First-principles data

We ran r2SCAN+U on hexagonal cobalt iron scandium oxide CoFe$_{2}$Sc$_{2}$O$_{7}$ [P6$_{3}$mc] and found that its computed min. direct gap is 1.42 eV. When Fe2O(AsO4) [C2/c] is calculated with HSE06 hybrid DFT, the computed min. direct gap is 1.39 eV and the theoretical density is 4.60 g/cm^3. We ran r2SCAN+rVV10 on orthorhombic yttrium hafnium nitride Y$_{3}$Hf$_{3}$N$_{7}$ [Cmcm] and found that its computed min. direct gap is 0.94 eV. We ran r2SCAN+rVV10 on InAsO4 [P2/c] (no spin) and found that its computed min. direct gap is 2.13 eV. We ran r2SCAN meta-GGA on InPaO4 [P4122] and found that its computed min. direct gap is 3.42 eV. We ran r2SCAN meta-GGA on tetragonal Y$_{2}$Ge$_{3}$N$_{4}$ [P$\bar{4}$2$_{1}$m] and found that its computed min. direct gap is 1.73 eV. We ran HSE06 hybrid DFT on Li3C2Br [Cm] and found that its computed min. direct gap is 5.25 eV. We ran r2SCAN meta-GGA on monoclinic BaSnSb$_{2}$S$_{6}$ [P2$_{1}$/m] and found that its computed min. direct gap is 1.17 eV. When Mg5V3O8 [Cmcm] is calculated with r2SCAN+U, the computed min. direct gap is 2.24 eV. We ran r2SCAN+rVV10 on rhombohedral Bi$_{2}$TeSe$_{6}$ [R$\bar{3}$m] and found that its computed min. direct gap is 0.47 eV. We ran HSE06 hybrid DFT on monoclinic radium lanthanum niobium oxide Ra$_{2}$LaNbO$_{6}$ [C2/m] (nonmagnetic calculation) and found that its computed min. direct gap is 4.56 eV and its theoretical density is 7.81 g/cm^3. When tetragonal CuMgMnGaO$_{4}$ [I$\bar{4}$] is calculated with r2SCAN+U, the computed min. direct gap is 0.82 eV. When rhombohedral Rb$_{2}$K$_{4}$CdP$_{2}$Te [R$\bar{3}$m] is calculated with HSE06 hybrid DFT, the computed min. direct gap is 1.71 eV and the computed SOC-corrected band gap is 1.54 eV. We ran HSE06 hybrid DFT on rhombohedral potassium ruthenium oxide KRuO$_{3}$ [R$\bar{3}$] and found that its computed min. direct gap is 2.20 eV, its theoretical density is 4.30 g/cm^3 and its decomposition energy (negative if stable) is 31 meV/atom. When orthorhombic tantalum vanadium nitride Ta$_{2}$VN$_{5}$ [Pnma] is calculated with r2SCAN meta-GGA, the computed min. direct gap is 0.87 eV. When InRuO4 [P21/c] is calculated with r2SCAN meta-GGA, the computed min. direct gap is 0.70 eV. We ran HSE06 hybrid DFT on rhombohedral LaNdAcMnPO$_{3}$Te [R$\bar{3}$m] (remark: 4f levels left out) and found that its computed min. direct gap is 1.51 eV. We ran r2SCAN meta-GGA on SrO [P6222] and found that its computed min. direct gap is 3.21 eV. Experiment gives SrO (NaCl structure, Fm-3m) a smallest direct gap of 5.79 eV (2 K, at X). When triclinic C$_{20}$H$_{2}$O$_{10}$N$_{20}$Se$_{18}$ [P$\bar{1}$] is calculated with r2SCAN+D4, the computed min. direct gap is 0.13 eV. When FrCuTe3Se [P212121] is calculated with r2SCAN+rVV10, the computed min. direct gap is 1.07 eV. We ran HSE06 hybrid DFT on CsBaSi2NH6F22 [P1] and found that its computed min. direct gap is 6.78 eV. We ran r2SCANh on tetragonal calcium neodymium copper oxide Ca$_{2}$Nd$_{2}$Cu$_{3}$O$_{8}$ [I4/mmm] (remark: 4f levels left out) and found that its computed min. direct gap is 2.13 eV. When rhombohedral KClF$_{6}$ [R$\bar{3}$] is calculated with HSE06 hybrid DFT, the computed min. direct gap is 4.51 eV. When monoclinic radium hafnium oxide Ra$_{2}$HfO$_{4}$ [P2$_{1}$/c] is calculated with HSE06 hybrid DFT, the computed min. direct gap is 4.67 eV, the theoretical density is 7.98 g/cm^3 and the decomposition energy (negative if stable) is 128 meV/atom. When NaPF6 [Fm-3m] is calculated with HSE06 hybrid DFT, the computed min. direct gap is 9.80 eV. When monoclinic KFeO(CO$_{3}$) [P2$_{1}$/c] is calculated with r2SCAN+U, the computed min. direct gap is 2.38 eV. When monoclinic GaMoSbSe$_{5}$ [P2$_{1}$/c] is calculated with r2SCAN+rVV10, the computed min. direct gap is 1.16 eV. When Mg2ZrO4 [R-3m] is calculated with r2SCAN meta-GGA, the computed min. direct gap is 3.90 eV. When orthorhombic lithium aluminum hydride LiAlH$_{4}$ [Pnma] is calculated with HSE06 hybrid DFT, the computed min. direct gap is 5.84 eV. When rhombohedral nickel cobalt oxide NiCoO$_{2}$ [R$\bar{3}$m] is calculated with HSE06 hybrid DFT, the computed min. direct gap is 4.36 eV. We ran r2SCAN+U on orthorhombic cadmium nickel manganese oxide Cd$_{3}$Ni$_{2}$Mn$_{3}$O$_{8}$ [C222] and found that its computed min. direct gap is 0.26 eV. We ran HSE06 hybrid DFT on monoclinic lithium carbide Li$_{4}$C$_{3}$ [C2/m] and found that its computed min. direct gap is 2.89 eV.